Simulation summary

formula  symmetry  case  measured  theory  remark  result
Co2NiGe2  R3m  -  -  PBEsol+DMFT  -  largest lasting moment of a d shell in the paramagnet 0.171 μB; largest instantaneous moment of a d shell 1.391 μB; mass enhancement of the quasiparticles 1.428
cubic molybdenum (Mo)  Im-3m, No. 229  -  band gap 0 eV (a metal, no gap)  DFT-r2SCAN  -  theoretical band gap 0.00 eV
fluorite-type Sn<sub>2</sub>Pt  -  +2% biaxial strain in the (111) plane  -  optB86b-vdW  without LO-TO splitting  highest zone-center phonon 139 cm⁻¹
tetragonal ZnAg<sub>2</sub>Sc<sub>3</sub>  P4/mmm, No. 123  on the lattice of Sc3Cu2Zn  -  DFT-HSE06  -  theoretical band gap 0.00 eV